Computed values

Q: What does a learned potential, quasi-harmonic to first order, on a structure that the potential relaxed and DFT didn't give for Fe₂VSb₃O₁₂ (space group No. 109)?
A: The axial thermal expansivity (1/c)(dc/dT) at 300 K from an ML potential is 3.9 ×10⁻⁶ K⁻¹.

Task: estimate the r2SCAN result for Zr₂GaAl₃ (space group No. 194).
Answer: formation energy -0.60 eV per atom